Cd6HgS5Se2 (space group R3m), neutral S vacancy (site 4 of 5), 42-atom cell, from the pure elements / DFT-PBEsol / defect formation energy 2.79 eV
Ca2YAl9 (space group R-3m), neutral Al vacancy (site 1 of 3), 48-atom supercell, referenced to the pure elements / DFT-HSE06 (remark: doubtful: it includes the strain energy of another functional's geometry) / defect formation energy 1.44 eV